{"compound": "ZnInGaO4", "space_group": "R3m", "system": "Ce on Ga's site", "method": "r2SCAN", "Q_Bader(Ce), q = +1 [e]": 2.33}